Computed values

antimony-doped ZrO2, monoclinic P21/c polymorph, 18.8% cation-site substitution, 4.69% of O sites vacant as compensation, fully relaxed, single Zr26Sb6O61 SQS; HSE06 (remark: not checked against measurements); computed band gap (counting any defect levels) 3.00 eV
tetragonal P42/nmc ZrO2 with Ca and Ta substituting 3.12% and 6.25% of the cations, respectively, fully relaxed, single Zr29Ta2CaO64 SQS; r²SCAN (remark: not checked against measurements); computed band gap (counting any defect levels) 4.38 eV
180° domain wall on the (11-20) plane in wurtzite CdSe, {11-20} inversion domain boundary, biaxially strained by +3% in the plane normal to [0001]; r²SCAN+rVV10 (remark: not checked against measurements; small changes of the gap are unreliable); computed band gap (of a single domain, on the supercell's k-mesh) 0.96 eV; computed band gap (with the walls, on the supercell's k-mesh) 0.96 eV; valence band edge relative to a single domain's 0.02 eV; conduction band edge relative to a single domain's 0.02 eV
tetragonal P42/nmc ZrO2 with Ga and Ta substituting 6.25% and 6.25% of the cations, respectively, fully relaxed, single Zr28Ga2Ta2O64 SQS; HSE06 (remark: not checked against measurements; the tetragonal cell is distorted, and is tetragonal only on average); computed band gap (counting any defect levels) 5.53 eV
vdW heterobilayer (top layer HfSe2, bottom layer ZrSe2, 0° twist, AbC AbC stacking), stacking written from the bottom layer up, anion sites capitalized, lattice mismatch fully accommodated by strain; HSE06 on r²SCAN+rVV10 geometries (remark: not checked against measurements); computed band gap 1.09 eV
layered hexagonal (held flat) Al0.67Sc0.33N with In on 4.17% of the cation sites, stress-free, one quasi-random Al30Sc16In2N48 cell; LDA (remark: the same calculation in HSE06 missed its lab check); computed band gap (counting any defect levels) 1.55 eV
Hf0.5Zr0.5O2 (polar orthorhombic Pca2₁) doped with Lu on 12.5% of the cation sublattice and charge-balanced by vacancies on 3.12% of O sites, fully relaxed, single Hf14Zr14Lu4O62 SQS; LDA (remark: not checked against measurements); computed band gap (counting any defect levels) 3.72 eV
polar orthorhombic (Pca21) Hf0.5Zr0.5O2 with Ti on 6.25% of the cation sites, (001) epitaxial film, biaxial strain of +1%, alloy modelled by one Hf15Zr15Ti2O64 SQS, spatially uniform switching by oxygen transit through the metal planes, via Pbcm; HSE06 on r²SCAN+rVV10 geometries; computed band gap (at the transition state) 4.64 eV
lutetium-doped ZrO2, monoclinic P21/c polymorph, 12.5% cation-site substitution, 3.12% of O sites vacant as compensation, fully relaxed, single Zr28Lu4O62 SQS; HSE06 (remark: not checked against measurements); computed band gap (counting any defect levels) 4.97 eV
wz-ZnO with a cation-site Mg concentration of 16.7%, (0001) film, biaxial strain ε = -1%, one quasi-random cation arrangement in a Zn40Mg8O48 cell; r²SCAN (remark: the same calculation in HSE06 missed its lab check); computed band gap (counting any defect levels) 1.66 eV
calcium-doped HfO2, monoclinic P21/c polymorph, 6.25% cation-site substitution, 3.12% of O sites vacant as compensation, in-plane lattice fixed to the polar phase's (001) plane at -2% biaxial strain, most stable orientation of this phase, one Hf30Ca2O62 special quasirandom structure; r²SCAN+rVV10 (remark: not checked against measurements); computed band gap (counting any defect levels) 3.96 eV
Al/F co-substituted rutile TiO2 (1 Ti-site Al and 1 O-site F per 8 f.u.), (110) epilayer commensurately strained on SnO2, most stable atomic arrangement identified, sp. gr. P1; HSE06 on r²SCAN+rVV10 geometries (remark: not checked against measurements); computed band gap 3.88 eV